Calculated properties

| compound | space group | method | net magnetization [Bohr magnetons per atom] |
|---|---|---|---|
| trigonal O$_9$Pb$_3$TiZr$_2$ | P3m1 | DFT (r2SCAN) | 0.00 |
| monoclinic KO$_6$PaSrZr | P2$_1$ | DFT (r2SCAN) | 0.00 |